{"formula": "SiCl3N(C(CH3)(NCH3))(CH3)_ad → Me-amd_ad + SiCl3_ad at the (011) surface of IrSi (Si-terminated, axis convention b < a < c)", "case": "Me-amd: N,N'-dimethylacetamidinate", "xc": "harmonic transition-state theory on optB88-vdW//rev-vdW-DF2", "remark": "the same calculation in rev-vdW-DF2 missed its lab check on barriers; a lower, chelated state may have been missed; only an estimate, as no saddle converged", "log10 k_f(200 °C) in s⁻¹": 7.1, "log10 k_f(300 °C) in s⁻¹": 8.1, "log10 k_f(400 °C) in s⁻¹": 8.8}
{"formula": "amorphous 4:1:1 indium-gallium-zinc oxide", "case": "O atom (bonded to 2 In and 2 Ga at 1.90 to 2.33 Å), quenched sample no. 4, free of defects", "xc": "r2SCAN with semicore states", "remark": "such values missed their lab check; a learned potential made the glass", "¹⁷O C_Q [MHz]": -2.35}
{"formula": "reaction CH3C(CH3)CHC(CH3)CH3* → Hdmpd* + H* on Ru(10-11)", "case": "Hdmpd: 2,4-dimethyl-1,3-pentadiene", "xc": "rev-vdW-DF2", "remark": "this method missed its lab check", "barrier height from the adsorbed reactant to the transition state [eV]": 0.17}
{"formula": "bare TiN(100)", "case": "HfCl4 adsorbed on a full inhibitor layer of 3-hexyne (bound by hexyne → C6H9* + ½ H2; 2.8 per nm²), 1.78 nm² cell", "xc": "transition-state theory on r2SCAN+rVV10", "remark": "not checked against measurements; its electronic state is in doubt; with estimated vibrations", "log10 of the rate constant for non-dissociative desorption in s⁻¹ at 150 °C": 12.5}
{"formula": "decomposition of MoCl5* to MoCl4* + Cl* over silicon-terminated Mo3Si(110) with preadsorbed iodine (5.2 atoms/nm²)", "case": "A = 1.35 nm²", "xc": "optB88-vdW//rev-vdW-DF2", "remark": "the same calculation in rev-vdW-DF2 missed its lab check on clean surfaces' barriers; any barrier to entering the layer is left out", "apparent activation barrier, referenced to the gas-phase reactant [eV]": -1.48}
{"formula": "amorphous 2:3:1 indium-gallium-zinc oxide", "case": "O atom (neighbours Ga at 1.95 Å (which has 4 O), In at 2.22 Å (5 O), In at 2.25 Å (6 O), In at 2.47 Å (5 O); 3.87 Å from the defect) at interstitial H (charge -1; as H on metal; nearest metals Ga at 1.5 Å, Ga at 1.9 Å, Ga at 3.1 Å, Ga at 3.6 Å and In at 3.8 Å)", "xc": "DFT (r2SCAN)", "remark": "not checked against measurements; a learned potential made the glass; usually not the lowest form at this charge; includes a lasting rearrangement of the glass; without the cell's charged background, about 0.2 eV higher per unit of positive charge; with the core hole its sign may differ", "initial-state O 1s binding energy relative to the average for oxygen in the defect-free film [eV]": 0.02, "O 1s binding energy shift without final-state effects, relative to the same atom in the absence of the defect [eV]": 0.46}
{"formula": "4H-silicon carbide", "case": "erbium-for-carbon substitution, 4H crystal with 1E20 cm-3 defects of charge +3, Er shifted off the k-type C site as in a vacancy-interstitial complex, carrier-phonon scattering omitted, orientation-averaged", "xc": "PBEsol (partly with r2SCAN force constants) + T-matrix and Boltzmann transport", "remark": "the same calculation in r2SCAN missed its lab check on dopants that give free carriers; the defect's scattering is probably a little low; from a small supercell, whose images affect the defect strongly; sensitive to a small gap between the defect's levels", "κ_lat at 300 K with the defect modeled as a pure force-constant perturbation [W/m·K]": 145}
{"formula": "tungsten carbide", "sg": "#187", "case": "WC prototype, fully relaxed shear in the (10-10)[-12-10] slip system", "xc": "DFT-PBEsol", "τ_true at shear strain γ = 21% [GPa]": 40.3, "τ_true at shear strain γ = 24.5% [GPa]": 42.5, "τ_true at shear strain γ = 28% [GPa]": 42.6, "τ_true at shear strain γ = 29.8% [GPa]": 42.0, "τ_true at shear strain γ = 31.5% [GPa]": 40.9}